First-principles data

Formula & Symmetry & Case & Functional & Remark & Result \\
\hline
ThAu$_2$ intermetallic & #191 & at 3 GPa & LDA+U & - & average DOS within approximately ±0.2 eV of the Fermi level 0.605 states/eV per atom \\
WRe$_3$O$_{12}$ (tungsten rhenium oxide) & #25 & - & r2SCAN+rVV10 & doubtful: it includes the strain energy of another functional's geometry & E$_f$ -1.72 eV atom⁻¹ \\
AlAs$_2$B$_5$N$_4$ & #156 & - & rVV10 & - & mean atomic volume 11.3 A^3/atom \\
ordered VS$_{1.5}$Se$_{0.5}$ & - & atomically thin sheet & r2SCAN+rVV10 & - & largest atomic spin magnetic moment 1.080 μB \\